Compound  Symmetry  Case  Functional  Remark  Result
Lu₅Pt₃  P6₃/mcm  -  DFT-r2SCAN  -  length of lattice vector a 8.274 Å; c-axis lattice parameter 5.949 Å
clean Mo(100) surface after uptake of 7.6 F atoms/nm²  -  reaction F(g) → F(surface), lateral cell area of 0.79 nm²  RPBE//r²SCAN+rVV10  r2SCAN+rVV10 missed its lab check; r2SCAN+rVV10's magnetism here may be an artefact  mean reaction energy between zero coverage and this coverage -4.99 eV
amorphous In-Zn-O with In:Zn = 1:5  -  In atom (neighbours O at 2.13, 2.14, 2.15, 2.16 and 2.18 Å; nearest metal Zn at 2.92 Å; 4.47 Å from the defect) at interstitial H (charge 0; as H on metal; nearest metals Zn at 1.8 Å, In at 2.0 Å, Zn at 2.8 Å, Zn at 2.9 Å and Zn at 3.0 Å)  DFT-r2SCAN  a learned potential made the glass; the structure isn't a minimum in HSE06; this method's Ga and In couplings were 30 to 70% too small in two measured radicals; the isotropic part lacks core polarization; this form is never the stable one in HSE06  isotropic hyperfine parameter a for In-115 -22.9 MHz; ¹¹⁵In HFCC (smallest-magnitude principal component) -20.6 MHz; second-strongest principal hyperfine coupling to the indium-115 nucleus -23.8 MHz; ¹¹⁵In A-tensor principal value (largest by absolute value) -24.3 MHz
o-ZrRuP  -  r2SCAN cell and atomic positions, with c > a > b  r²SCAN + Boltzmann transport with a constant mean free path  not checked against measurements  transverse orbital magnetoresistance Δρ/ρ at Bλ = 100 T nm (averaged over three axes) 0.77 %; transverse orbital magnetoresistance Δρ/ρ at Bλ = 1000 T nm (averaged over three axes) 30 %; three-axis-averaged longitudinal orbital magnetoresistance at Bλ = 100 T·nm 0.52 %; three-axis-averaged longitudinal orbital magnetoresistance at Bλ = 1000 T·nm 18 %
amorphous SiO₂ surface with an OH density of 4.1 nm⁻²  -  etch step (*O)3SiF + HCl(g) → (*O)2SiClF + *OH (HCl breaking the Si-O back bond), 1.45 nm² cell, Si site starting with one 1.58 Å bond to F and 1.60, 1.61 and 1.63 Å bonds to O  rev-vdW-DF2//r²SCAN+rVV10  not checked against measurements; one patch of a glass that a learned potential made; one site of one small amorphous model; the reference surface relaxed to a lower form; the surface is metastable, as it has a lower form  pre-reaction adsorption energy, negative for a bound state -0.29 eV; reaction energy relative to the separated reactants -0.68 eV
gaseous HfCl3(O2CH)  -  name: trichloro(formato)hafnium  ωB97X-D3(BJ)  -  Hirshfeld atomic charge of Hf 0.71 e; least positive Hirshfeld charge at a single Cl center -0.20 e; highest q_Hirshfeld among the Cl atoms -0.17 e; Hirshfeld charge on the formato ligand -0.16 e
Pca2₁ ZrO₂ with 6.25% Ce on the cation sites  -  film constrained in plane to the (111) net of the polar phase, biaxially strained by -3%, own lowest-energy orientation, alloy modeled by one Zr₃₀Ce₂O₆₄ SQS  r²SCAN+rVV10  -  effective CN of Ce 6.8; average bond length of Ce 2.249 Å; effective CN of Zr 6.7; average bond length of Zr 2.126 Å; effective CN of O 3.4; average bond length of O 2.131 Å
shorted FeCAP made of (001)-oriented Pca21 ZrO₂ and (100)-oriented, oxygen-terminated IrO₂ electrodes  -  8 cation planes thick, rutile IrO2 strained to fit the film, single domain, polarization counted from cubic fluorite  r²SCAN+rVV10  not checked against measurements  second in-plane principal strain ε_2 of the electrode lattice-matched to the film (tension positive) -4.2 %; maximum in-plane principal strain applied to the electrode to match the film (positive for tension) -2.5 %